First-principles data

Calculations on the As_{Hf} defect in m-hafnium(IV) oxide (net spin moment: 1 μB for charge 0, 0 μB for charge -1) with HISS (remark: one charge is never the lowest (negative U); the host also self-traps holes; such barriers missed their lab check, and real ones can be far lower) yield a classical capture barrier from the configuration-coordinate curves (hole capture at charge -1) of 0.52 eV and a Marcus capture barrier (hole capture at charge -1) of 0.23 eV.